When Y2Pd3PtIn2 (space group P3m1) is calculated with DFT (r2SCAN), the volume is 20 Å³ per atom.
We ran r2SCAN+U on Ca2 Cr1 O6 Ti1 (space group #14) and found that its other spins edge below the valence band top is 0.81 eV and its other spins edge above the conduction band bottom is 1.16 eV.